Crystal; Space group; System; Functional; Substitutional energy [eV]
SrIr2Zn; R-3m, No. 166; Pt dopant on an Ir site, sublattice concentration 1/16; DFT-PBEsol; -0.8